Crystal; Symmetry; Functional; Bulk modulus [GPa]
Lu2O2Se; P-3m1; r2SCAN+rVV10; 132
PtInTe; Pbca; r2SCAN+rVV10; 102
Bi2Mg4O9; P-3c1, no. 165; DFT-r2SCAN; 141
GeSiSe3; C2/m, no. 12; r2SCAN+D4; 24
Be2SnSiSbAs3; P2221; r2SCAN+rVV10; 71
Pb2Y7Bi6CdTe24; R3m; r2SCAN+rVV10; 27
murdochite-type Ni6MnO8; Fm-3m; r2SCAN+U; 185
Pb2AcIClF5; C2, no. 5; r2SCAN+rVV10; 46